Computed values

Crystal & Case & Theory & Remark & Formation energy for a defect charge of +2 [eV] \\
\hline
an O vacancy near the interface of HfO2/SiO2 on Si(001) & 3.6 Å into the amorphous HfO2 from interface 3, the second interface of SiO2 with HfO2, at a site bonded to 3 Hf, Fermi level at the VBM of Si, against O2 molecules & r2SCAN meta-GGA & one site in one model; not converged with the cell's size; a lower structure may be missing; not checked against measurements & 5.93 \\